Formula	System	Theory	Remark	Areal number density of film O to electrode Si contacts [per nm²]	Minimum d(O–Si) across the interface (film O, electrode Si) [Å]	Mean interfacial bond length between film O and electrode Si [Å]	Areal number density of film O to electrode W contacts [per nm²]	Minimum d(O–W) across the interface (film O, electrode W) [Å]	Mean interfacial bond length between film O and electrode W [Å]
WSi2(110)/wz-ZnO(0001)/WSi2(110) stack in short circuit	8 cation planes thick, tetragonal WSi2 strained to fit the film, abrupt single-domain model, at the interface that the polarization points away from	r²SCAN+rVV10	not checked against measurements; the electrode is strained by up to 5.8%	4.8	1.75	1.76	4.8	2.32	2.36